Calculated properties

With WC, we obtain for LaPd₂Ge₂ (#139) a DOS within ~0.2 eV of EF of 0.560 states/eV per atom.
With PW91, we obtain for MgHgZn2 (Fm-3m) a DOS within ~0.2 eV of EF of 0.322 states/eV per atom and a ⟨vF⟩ of 13.37 10⁵ m/s.
With DFT (PBE), we obtain for La3InC (Pm-3m) a DOS within ~0.2 eV of EF of 0.718 states/eV per atom, a G_VRH of 36.57 GPa, a modulus of elasticity (Hill average) of 90.17 GPa, an elastic tensor component C11 of 106.7 GPa, an elastic tensor component C12 of 31.06 GPa and an elastic tensor component C44 of 35.75 GPa.
Calculations on ordered In₀.₆Ga₀.₄Sb (#160) (-3% biaxial strain in the (0001) plane) with DFT (PBEsol) yield a DOS within ~0.2 eV of EF of 0.041 states/eV per atom, an energy difference ΔE with respect to the unstrained lattice of 18.17 meV atom⁻¹ and a mean in-plane stress (negative in compression) of -3.104 GPa.
Calculations on hcp silver (#194) with DFT (PBE) yield a DOS within ~0.2 eV of EF of 0.295 states/eV per atom.
With DFT-LDA, we obtain for NbP (P-6m2) a DOS within ~0.2 eV of EF of 0.272 states/eV per atom and a ⟨vF⟩ of 3.075 10⁵ m/s.
With DFT (PBEsol), we obtain for Hf₃VC₄ (#221) a DOS within ~0.2 eV of EF of 0.329 states/eV per atom, a G_VRH of 188.7 GPa, a modulus of elasticity (Hill average) of 455.7 GPa, an elastic tensor component C11 of 555.4 GPa, an elastic tensor component C12 of 111.8 GPa and an elastic tensor component C44 of 169.4 GPa.
Calculations on Ba₂NiWSe₆ (#225) with revPBE yield a DOS within ~0.2 eV of EF of 0.663 states/eV per atom.
Calculations on CuS (copper(II) sulfide) (#131) with DFT (r2SCAN) yield a DOS within ~0.2 eV of EF of 0.386 states/eV per atom and a ⟨vF⟩ of 6.288 10⁵ m/s.
With DFT (r2SCAN), we obtain for Sc₂AgSn (#216) (on the lattice of Li2AgSn) a DOS within ~0.2 eV of EF of 1.758 states/eV per atom and a ⟨vF⟩ of 1.594 10⁵ m/s.
Calculations on W2Mo (Fmmm) (+0.75% uniaxial strain along [010]) with SCAN yield a DOS within ~0.2 eV of EF of 0.453 states/eV per atom and a ⟨vF⟩ of 8.081 10⁵ m/s.
With DFT (PBE), we obtain for shandite-type Rh₃Pb₂S₂ (+2% biaxial strain in the (0001) plane) a DOS within ~0.2 eV of EF of 0.583 states/eV per atom.